DFT results

According to r2SCAN meta-GGA, HfO2:Ti (Pca2₁, Ti on 6.25% of cation sites) (in-plane lattice fixed to the polar phase's (111) plane at -2% biaxial strain, most stable orientation of this phase, one Hf30Ti2O64 special quasirandom structure) (remark: not checked against measurements) has a shortest pseudocubic lattice parameter of 4.984 Å, a length of the middle pseudocubic axis of 5.002 Å and a longest cell edge in the pseudocubic setting of 5.192 Å. According to GGA-PBEsol, antipolar orthorhombic (Pbca) ZrO2 with Sr on 3.12% of the cation sites, compensating vacancies on 1.56% of the O sites and uncompensated vacancies on 3.12% of the O sites (stress-free, one quasi-random Zr31SrO61 cell) (remark: not checked against measurements) has a shortest pseudocubic lattice parameter of 5.023 Å, a length of the middle pseudocubic axis of 5.083 Å and a longest cell edge in the pseudocubic setting of 5.248 Å. According to r²SCAN+rVV10, Hf0.5Zr0.5O2 + 12.5 at.% Ga (cation basis), orthorhombic Pbca, antipolar, with 3.12% of O sites empty to balance the dopant charge (in-plane lattice fixed to the polar phase's (001) plane at 0% biaxial strain, most stable orientation of this phase, one Hf14Zr14Ga4O62 special quasirandom structure) (remark: not checked against measurements) has a shortest pseudocubic lattice parameter of 5.015 Å, a length of the middle pseudocubic axis of 5.024 Å and a longest cell edge in the pseudocubic setting of 5.251 Å. At the r²SCAN+rVV10 level, HfO2 + 6.25 at.% Gd (cation basis), orthorhombic Pbca, antipolar, with 1.56% of O sites empty to balance the dopant charge (in-plane lattice fixed to the polar phase's (111) plane at -1% biaxial strain, most stable orientation of this phase, one Hf30Gd2O63 special quasirandom structure) (remark: not checked against measurements) shows a shortest pseudocubic lattice parameter of 5.020 Å, a length of the middle pseudocubic axis of 5.057 Å and a longest cell edge in the pseudocubic setting of 5.211 Å.